Computed values

PBE, intrinsic part, bands filled at 300 K predicts that LaIrGeO (#129) (without: Ir) has a spin Hall conductivity in PBE of 19 ħ/e S/cm and a spin Hall conductivity in PBE with the spin along its own flow of 10 ħ/e S/cm.